First-principles data

1. RbSnIO$_{6}$ (P6$_{3}$22): r2SCAN volume 17.1 Å³/atom